Simulation summary

transition-state theory on RPBE//r²SCAN+rVV10 run on clean Si(100) p(2×2) with asymmetric dimers, etch step CH3F(g) → CH3 (on 1 Si) + F (on 1 Si) (CH3F breaking its C-F bond), A = 1.18 nm² per surface cell (remark: not checked against measurements) finished: log10 of the gas-surface reaction rate per open site in s⁻¹ at 1 Torr and 25 °C, gas phase as the initial state = -4.4, log10 of the gas-surface reaction rate per open site in s⁻¹ at 1 Torr and 250 °C, gas phase as the initial state = -1.7, log10 of the gas-surface reaction rate per open site in s⁻¹ at 1 Torr and 600 °C, gas phase as the initial state = -0.1
transition-state theory on r²SCAN+rVV10 run on α-cristobalite SiO2(101) with single silanols (one OH per surface Si) at 4.9 per nm², reaction O-Zr(NEtMe)3* + NH3 → O-Zr(NH2)(NEtMe)2* + HNEtMe (co-reactant's ligand exchange; following O-H* + Zr(NEtMe)4 → O-Zr(NEtMe)3* + HNEtMe; the grafted Zr is bonded to one O and one OH of the surface), lateral cell area of 1.63 nm² (remark: this method missed its lab check on barriers; a lower path may exist; the products lie above the transition state) finished: common logarithm of the barrier-crossing frequency per free site, in s⁻¹, from the gas at 1 Torr and 100 °C = 4.8, common logarithm of the barrier-crossing frequency per free site, in s⁻¹, from the gas at 1 Torr and 200 °C = 4.1, common logarithm of the barrier-crossing frequency per free site, in s⁻¹, from the gas at 1 Torr and 300 °C = 3.7, common logarithm of the barrier-crossing frequency per free site, in s⁻¹, from the gas at 1 Torr and 400 °C = 3.4, base-10 logarithm of the rate constant (s⁻¹) at 100 °C, with the adsorbed state as the initial state = 4.8, base-10 logarithm of the rate constant (s⁻¹) at 200 °C, with the adsorbed state as the initial state = 6.4
transition-state theory on ωB97M-V//r²SCAN+rVV10 run on hydroxylated monoclinic HfO2(-111), with 2.3 terminal OH and 2.3 bridging OH per nm², reaction O-Hf(NEt2)3* + H2O → O-Hf(NEt2)2(OH)* + HNEt2 (co-reactant's ligand exchange; following O-H* + Hf(NEt2)4 → O-Hf(NEt2)3* + HNEt2; the grafted Hf is bonded to two O of the surface), 1.31 nm² cell (remark: r2SCAN+rVV10 missed its lab check on barriers; a higher saddle may lie on the way; the barrier may be largely the molecule's release from another site) finished: common logarithm of the barrier-crossing frequency per free site, in s⁻¹, from the gas at 1 Torr and 300 °C = -2.8, common logarithm of the barrier-crossing frequency per free site, in s⁻¹, from the gas at 1 Torr and 400 °C = -2.1, base-10 logarithm of the rate constant (s⁻¹) at 100 °C, with the adsorbed state as the initial state = -10.8, base-10 logarithm of the rate constant (s⁻¹) at 200 °C, with the adsorbed state as the initial state = -5.8, base-10 logarithm of the rate constant (s⁻¹) at 300 °C, with the adsorbed state as the initial state = -2.5, base-10 logarithm of the rate constant (s⁻¹) at 400 °C, with the adsorbed state as the initial state = -0.2
transition-state theory on rev-vdW-DF2//r²SCAN+rVV10 run on clean germanium (001) 2×1 surface under an equibiaxial in-plane strain of +1.5%, reaction SiHCl3(g) → SiHCl2* + Cl* (dissociative adsorption; the two halves go to facing atoms of two dimer rows) at whichever two nearby dimer atoms give the lowest path (bare Ge and bare Ge), lateral cell area of 2.64 nm² (remark: r2SCAN+rVV10 missed its lab check on barriers) finished: common logarithm of the barrier-crossing frequency per free site, in s⁻¹, from the gas at 1 Torr and 300 °C = 3.0, common logarithm of the barrier-crossing frequency per free site, in s⁻¹, from the gas at 1 Torr and 400 °C = 2.7, common logarithm of the barrier-crossing frequency per free site, in s⁻¹, from the gas at 1 Torr and 500 °C = 2.5, base-10 logarithm of the rate constant (s⁻¹) at 300 °C, with the adsorbed state as the initial state = 11.1, base-10 logarithm of the rate constant (s⁻¹) at 400 °C, with the adsorbed state as the initial state = 11.2, base-10 logarithm of the rate constant (s⁻¹) at 500 °C, with the adsorbed state as the initial state = 11.3